Calculated properties

compound	space group	case	method	remark	result	measured
tetragonal Ca2BiF	P4/nmm	(001) facet, 8.8-Å-thick slab	HSE06+BSE	-	binding energy of the lowest direct exciton 0.410 eV	-
hexagonal Mg3RuRh2Sn3	P-62m	neutral point defect Mg_i, 27-atom host supercell	HISS	-	density of states within about 0.4 eV of the Fermi level 0.293 states/eV per atom	-
Mg3ZnIn	C2/m	-	GGA-PBEsol	-	shortest distance between two atoms 2.581 Å	-
InAl3P3Sb	R3m	(11-20) surface, 8.1 Å film	HSE	-	calculated band gap 1.62 eV	-
Be3ZnCd2Se3Te3	P31m	(10-10) surface, 6.1 Å film	GGA-PBEsol	-	mean distance to the nearest neighbour 2.314 Å; distance between the film's outermost nuclei 4.268 Å; shortest distance between two atoms 2.136 Å	-
monoclinic ZrMo2Se4Te2	Cm	two-dimensional (2D) nanosheet, 1 ML	r2SCAN+D3(BJ)	doubtful	electron affinity 5.01 eV	-
zircon ScVO4	-	(110) facet, 9.6-Å-thick slab	HSE	-	surface energy 0.74 J/m2	-
cubic Ba2NbIrO6	Fm-3m	point defect K_Ba, substituted fraction x = 1/8	r²SCAN	-	lattice constant a 8.097 Å; mean distance from the doped site to its 12 nearest neighbours 2.881 Å; change in volume per atom -0.974 %	-
rhombohedral Zr3TaS8	R-3m	two-dimensional (2D) nanosheet, 3 ML	DFT-LDA	-	density of states within about 0.2 eV of the Fermi level 0.346 states/eV per atom	-
tetragonal Pb5MgTe3Se3	P4/mmm	-	HSE	-	calculated band gap 0.56 eV	-
tetragonal WO3	P4/nmm	point defect Bi_W, 12.5% Bi doping	BEEF-vdW	-	calculated widest gap near the Fermi level 0.913 eV; calculated gap between filled and empty levels 0.000 eV	undoped WO3 (phase not stated): band gap 2.8 eV (indirect, approximate)
SrMgSe2	R-3m	-	r²SCAN	-	volume 25.4 Å³/atom	-